Calculated properties

We ran PBEsol on V substituting for Ti in TiMoGe4 in C2/m (1 in 6) and found that its average DOS within approximately ±0.4 eV of the Fermi level is 0.371 states/eV per atom.
We ran PET-OMAD-S (machine-learned potential) on monoclinic Ba4Ca4ZnCd3 in Cm and found that its enthalpy of formation is -0.17 eV atom⁻¹.